| Crystal | System | Method | Remark | Result |
|---|---|---|---|---|
| glassy InGaZnO₄ | one N2 molecule | PBE0-D3(BJ) on r²SCAN+rVV10 geometries | not checked against measurements; a learned potential made the glass | binding energy at the deepest site in the host (free gas as zero, negative if bound, median across 5 cells) 1.26 eV |
| amorphous Sc2O3 | one triplet O2 molecule | r²SCAN on r²SCAN+rVV10 geometries | not checked against measurements; a learned potential made the glass; the search can miss sites where the gas takes an electron or reacts; in some cells the gas is partly an ion, which semilocal DFT favours, or some of the gas's spin passes to the glass | binding energy at the deepest site in the host (free gas as zero, negative if bound, median across 5 cells) 1.67 eV |
| glassy La₂Si₂O₇ | one He atom | r²SCAN+rVV10 | not checked against measurements; a learned potential made the glass | binding energy at the deepest site in the host (free gas as zero, negative if bound, median across 5 cells) 0.02 eV; median solution energy over 5 cells with zero-point correction (most favourable site in each, relative to the free gas, negative if bound) 0.06 eV |
| glassy Zr₂Al₂O₇ | one N2 molecule | PBE0-D3(BJ) on r²SCAN+rVV10 geometries | not checked against measurements; a learned potential made the glass; for the intact gas, which may also react with the glass | binding energy at the deepest site in the host (free gas as zero, negative if bound, median across 5 cells) 1.27 eV |